First-principles data

Crystal	Symmetry	Functional	Result
Fe₂Cu₂₄O₁₅	C2	r2SCAN+U	theoretical density 5.75 g/cm^3; decomposition energy ΔE_d (compound minus competing phases) 35 meV per atom
Fe₂MgY	P4mm	DFT-r2SCAN	theoretical density 4.60 g/cm^3; decomposition energy ΔE_d (compound minus competing phases) 244 meV per atom; cohesive energy per atom 3.60 eV atom⁻¹; density of states at the Fermi level 0.98 per eV per atom